DFT results

DFT (PBEsol) gives AgAl₂Te₄ [P4̄2m, #111] a mean density of states in a window of roughly ±0.4 eV centred on E_F of 0.396 states/eV per atom.

rev-vdW-DF2 gives Nb2SiSTe [P3m1] a mean density of states in a window of roughly ±0.4 eV centred on E_F of 0.404 states/eV per atom.